Within a fit to the RPA's screening (on r2SCAN's bands), MgTiAs₂O₆ [P3m1, trigonal] is found to have a screening parameter of 1.31 Å⁻¹. MgSiAs$_2$ [No. 33] was studied in a fit to the RPA's screening (on r2SCAN's bands), where its screening parameter equals 1.16 Å⁻¹. SrAs [No. 189] was studied in a fit to the RPA's screening (on r2SCAN's bands), where its screening parameter equals 1.17 Å⁻¹. ordered InSe$_{0.5}$S$_{0.5}$ [No. 9] was studied in a fit to the RPA's screening (on r2SCAN's bands), where its screening parameter equals 1.20 Å⁻¹. Within a fit to the RPA's screening (on r2SCAN's bands), Si$_{16}$C$_{17}$ [No. 157] is found to have a screening parameter of 1.42 Å⁻¹. Within a fit to the RPA's screening (on r2SCAN's bands), BeTe [No. 216] is found to have a screening parameter of 1.21 Å⁻¹. Within a fit to the RPA's screening (on r2SCAN's bands), KNaCuAsS4 [I-4] is found to have a screening parameter of 1.20 Å⁻¹. Within a fit to the RPA's screening (on r2SCAN's bands), LiGe$_2$Br$_5$ [No. 44] is found to have a screening parameter of 1.15 Å⁻¹.